First-principles data

Sr2ZrHfO6 (No. 87) was studied in MACE-MPA-0 (machine-learned potential) (remark: without LO-TO splitting), where its highest phonon wavenumber at q = 0 (without LO–TO splitting) equals 775 cm⁻¹.
Within revTPSS, Hf2AuAl3 (No. 166) is found to have a D(E) averaged from about 0.2 eV below to about 0.2 eV above EF of 0.675 states/eV per atom.
MgLa2TiO6 (P21/c) was studied in DFT-PBEsol (remark: doubtful), where its directional harmonic mean hole mass ⟨1/mh*⟩⁻¹ equals 1.138 m₀.
WMoN2 (No. 25) (+4.5% shear strain between [010] and [100]) was studied in PET-MAD-S 1.6 (machine-learned potential), where its E_strain equals 5.829 meV/atom and its shearing stress equals 4.406 GPa.
Within DFT-PBEsol, GeSiSb2O (No. 9) (+2% uniaxial strain along [001]) is found to have a maximum distance from O to its first-shell neighbors of 1.864 Å and a ⟨ε⊥⟩ of 0.042 %.
ScGe2SbSe5 (No. 156) was studied in rev-vdW-DF2 (remark: doubtful), where its electron effective mass equals 0.58 m₀.
Within PET-OMAD-S (machine-learned potential), Y2CaSe4 (No. 227) is found to have a Voigt–Reuss–Hill shear modulus of 12.43 GPa, a Hill-averaged Young's modulus of 34.39 GPa, a C11 of 55.29 GPa, a C12 of 45.70 GPa, a C44 of 23.04 GPa and a Voigt-Reuss-Hill Poisson ratio ν_VRH of 0.383.
AlIn (P4/mmm) (+4.5% uniaxial strain along [001]) was studied in DFT (LDA), where its D(E) averaged from about 0.2 eV below to about 0.2 eV above EF equals 0.444 states/eV per atom and its tension-positive uniaxial stress equals 1.784 GPa.
Within DFT-PBEsol, lutetium tantalate (LuTaO4) (No. 31) is found to have a Voigt–Reuss–Hill shear modulus of 21.48 GPa, a Hill-averaged Young's modulus of 60.46 GPa, a Voigt-Reuss-Hill Poisson ratio ν_VRH of 0.407, a speed of sound (longitudinal, polycrystalline) of 4.972 km/s, a vt (polycrystal) of 1.968 km/s and a θD from elastic constants of 240.8 K.
Within DFT-PBE, Gd2CuO4 (I4/mmm) (+3% biaxial strain in the (001) plane, other dimensions held) is found to have an average nearest-neighbor distance of 2.193 Å, a minimum distance from Cu to its nearest neighbors of 2.015 Å and a maximum distance from Cu to its first-shell neighbors of 2.015 Å.
B4SbAs2P (No. 111) was studied in DFT-PBE, where its calculated direct band gap equals 0.964 eV.
Within PET-OMat-S (machine-learned potential), ZnV2O4 (I41/amd) (+2.4% uniaxial strain along [110]) (remark: doubtful) is found to have an E_strain of 2.005 meV/atom and a tension-positive uniaxial stress of 2.390 GPa.
Within rigid-ion Morse (force field), MgZnO2 (P4/mmm) (-0.75% biaxial strain in the (001) plane) is found to have a V/N of 9 Å³ per atom.
Ga3AlAsSb3 (No. 156) (+2% biaxial strain in the (10-10) plane, other dimensions held) was studied in MACE-MPA-0 (machine-learned potential), where its E_strain equals 8.365 meV/atom and its average in-plane normal stress (+ tensile, − compressive) equals 2.251 GPa.
ZrSSe (C2/m) (on the lattice of SnSSe) was studied in r2SCAN+D3(BJ) (remark: doubtful), where its electron effective mass equals 0.58 m₀.
CaCo2Ge2 (No. 139) was studied in MACE-MPA-0 (machine-learned potential), where its V/N equals 16 Å³ per atom.
ZrSi2NbN4 (No. 65) was studied in DFT (LDA), where its calculated bandgap energy equals 0.0 eV.
Mg3Hg4S2Se5 (R3m) was studied in AM05, where its V/N equals 27 Å³ per atom.
CoCuSbP (No. 156) (+1% biaxial strain in the (11-20) plane) was studied in DFT-PBE, where its lattice constant a equals 3.709 Å, its c lattice constant equals 5.481 Å, its mass per unit volume equals 7.073 g/cc, its average nearest-neighbor distance equals 2.377 Å, its minimum distance from Co to its nearest neighbors equals 2.269 Å and its maximum distance from Co to its first-shell neighbors equals 2.595 Å.
Within DFT (LDA), AlSb2PTe5 (No. 156) is found to have a V/N of 28 Å³ per atom.
MgAg2In (No. 225) was studied in PBE+D3, where its V/N equals 19 Å³ per atom.
Si2CGe (No. 156) (-1% biaxial strain in the (10-10) plane) was studied in DFT-PBE, where its V/N equals 15 Å³ per atom.
Within DFT-PBE, KBiO2 (R-3m) is found to have a calculated bandgap energy of 0.9 eV.
VMn2Sn (No. 225) was studied in WC, where its magnetic moment per atom equals 0.2 Bohr magnetons per atom.
Within DFT-r2SCAN, AlSb (Cmcm) is found to have a D(E) averaged from about 0.2 eV below to about 0.2 eV above EF of 0.380 states/eV per atom, a mean magnitude of the group velocity on the Fermi surface of 7.571 10⁵ m/s and an energy relative to zinc blende of 269.0 meV/atom.
Within DFT-PBEsol, stannite Cu2CdSiTe4 (I-42m) (at 2 GPa) is found to have a V/N of 26 Å³ per atom.
YLuSi2O7 (No. 5) (+1% uniaxial strain along [001]) was studied in DFT-PBEsol, where its V/N equals 13 Å³ per atom.
MgHgS2 (No. 160) was studied in PBE+D3, where its V/N equals 24 Å³ per atom.
V2WMoS8 (P-6m2) (+0.75% biaxial strain in the (0001) plane) was studied in rev-vdW-DF2, where its D(E) averaged from about 0.4 eV below to about 0.4 eV above EF equals 0.315 states/eV per atom, its spin polarization near EF equals -17.86 %, its maximum atom-resolved spin moment equals 0.671 μ_B, its E_strain equals 1.391 meV/atom and its average in-plane normal stress (+ tensile, − compressive) equals 1.845 GPa.
TiPt2Se6 (No. 164) (-1.2% uniaxial strain along [1-100]) was studied in GFN1-xTB (tight binding), where its D(E) averaged from about 0.2 eV below to about 0.2 eV above EF equals 1.033 states/eV per atom, its E_strain equals -8.092 meV/atom and its tension-positive uniaxial stress equals -3.156 GPa.
LiCrOS (No. 156) was studied in PET-OMat-S (machine-learned potential) (remark: not the ground state; without LO-TO splitting), where its highest phonon wavenumber at q = 0 (without LO–TO splitting) equals 494 cm⁻¹.
Within MACE-MPA-0 (machine-learned potential), MgSnGe2Sb4 (No. 8) (-3% uniaxial strain along [010]) is found to have an E_strain of 5.661 meV/atom and a tension-positive uniaxial stress of -2.438 GPa.